[PET-OMAD-S (machine-learned potential)] Pt₇Cu in Fm3̄m, uniaxial strain ∥ [111]: +2%: energy relative to the unstrained cell = 4.129 meV/atom, uniaxial stress, positive in tension = 4.475 GPa
[Stillinger-Weber (force field)] Cd₃ZnSSe₃ in P3m1, ε = +1.5% along [11̄00], all other strain components zero: energy relative to the unstrained cell = 1.945 meV/atom, uniaxial stress, positive in tension = 1.615 GPa
[MACE-MPA-0 (machine-learned potential)] Ti₅CrMn₆ in Immm, uniaxial strain ∥ [010]: +1.5%: energy relative to the unstrained cell = 2.380 meV/atom, uniaxial stress, positive in tension = 3.852 GPa
[HSE06] Pt2AgAuGa4 in Pm, +2% biaxial strain in the (010) plane (remark: doubtful): energy relative to the unstrained cell = 4.739 meV/atom
[SevenNet-0 (machine-learned potential)] GdOCl in P4/nmm, +3% uniaxial strain along [001], other dimensions held: energy relative to the unstrained cell = 2.147 meV/atom, uniaxial stress, positive in tension = 1.014 GPa
[PET-MAD-S 1.6 (machine-learned potential)] Cs₄CdSc₂Cl₁₂ in R3̄m, shear strain of +1.12% between the [112̄0] and [11̄00] directions: energy relative to the unstrained cell = 0.163 meV/atom, shear stress = 0.153 GPa
[PET-OMAD-S (machine-learned potential)] Cd4ZnSTeSe3 in C2, +0.8% uniaxial strain along [010]: energy relative to the unstrained cell = 0.137 meV/atom, uniaxial stress, positive in tension = 0.211 GPa
[EAM (force field)] Ti₂WAl₂ in C2/m, (001)-plane biaxial strain: +2.4%, cell clamped out of plane (remark: doubtful: it relaxed to a cell whose proportions differ from the given one's by over 8%): energy relative to the unstrained cell = 13.22 meV/atom, mean in-plane stress, positive in tension = 4.934 GPa
[PET-OMat-S (machine-learned potential)] Ba₂HfGeO₆ in P4/mmm, uniaxial strain ∥ [100]: +1%: energy relative to the unstrained cell = 0.966 meV/atom, uniaxial stress, positive in tension = 2.230 GPa
[PET-MAD-S 1.6 (machine-learned potential)] Hf₅TiC₂N₄ in C2/m, +0.5% equibiaxial strain in (001): energy relative to the unstrained cell = 0.918 meV/atom, mean in-plane stress, positive in tension = 2.513 GPa
[Vashishta (force field)] β-tridymite silicon(IV) oxide, shear strain of +3.6% between the [11̄00] and [0001] directions: energy relative to the unstrained cell = 1.420 meV/atom, shear stress = 0.735 GPa
[PBEsol] CdZn₄O₅ in I4/mmm, -2% equibiaxial strain in (001): energy relative to the unstrained cell = 6.346 meV/atom, mean in-plane stress, positive in tension = -4.983 GPa
[PET-MAD-S 1.6 (machine-learned potential)] BiO2 in C2/c, +3% biaxial strain in the (001) plane: energy relative to the unstrained cell = 12.33 meV/atom, mean in-plane stress, positive in tension = 4.500 GPa
[PET-OMat-S (machine-learned potential)] Lu2Mo2C3 in C2/m, +1.5% biaxial strain in the (001) plane: energy relative to the unstrained cell = 6.530 meV/atom, mean in-plane stress, positive in tension = 4.812 GPa
[PET-MAD-S 1.6 (machine-learned potential)] Ni₃ZnO₇ in R3̄, -1% equibiaxial strain in (0001): energy relative to the unstrained cell = 2.192 meV/atom, mean in-plane stress, positive in tension = -3.550 GPa
[MEAM (force field)] TiCo₈ in I4/mmm, uniaxial strain ∥ [001]: -1.6%: energy relative to the unstrained cell = 1.250 meV/atom, uniaxial stress, positive in tension = -2.202 GPa
[r2SCAN] ZrSeS in P4̄m2, uniaxial strain ∥ [100]: +1%: energy relative to the unstrained cell = 0.512 meV/atom, uniaxial stress, positive in tension = 0.695 GPa
[PET-MAD-S 1.6 (machine-learned potential)] hexaindium heptasulfide in P2₁/m, uniaxial strain ∥ [010]: -0.8%: energy relative to the unstrained cell = 0.342 meV/atom, uniaxial stress, positive in tension = -0.600 GPa
[r2SCAN] stannite Cu2CdSnS4 in I-42m, -0.5% uniaxial strain along [100]: energy relative to the unstrained cell = 0.079 meV/atom, uniaxial stress, positive in tension = -0.212 GPa
[PET-OMAD-S (machine-learned potential)] NbPdSi in Pnma, -1% equibiaxial strain in (001): energy relative to the unstrained cell = 2.909 meV/atom, mean in-plane stress, positive in tension = -3.178 GPa
[MACE-MPA-0 (machine-learned potential)] Al₆C₃N₂ in R3̄m, uniaxial strain ∥ [11̄00]: +1%: energy relative to the unstrained cell = 0.944 meV/atom, uniaxial stress, positive in tension = 2.614 GPa
[PBEsol] NaBa₄Ta₃O₁₂ in Im3̄m, shear strain of +4.5% between the [110] and [001] directions: energy relative to the unstrained cell = 6.896 meV/atom, shear stress = 3.518 GPa
[SevenNet-l3i5 (machine-learned potential)] LiYbAg₂Sb₂ in P3̄m1, +3% equibiaxial strain in (0001): energy relative to the unstrained cell = 10.74 meV/atom, mean in-plane stress, positive in tension = 2.396 GPa
[PET-MAD-S 1.6 (machine-learned potential)] Sc₂Nb₂Fe₂SiGe₃ in Cm, -0.75% equibiaxial strain in (100): energy relative to the unstrained cell = 1.316 meV/atom, mean in-plane stress, positive in tension = -1.801 GPa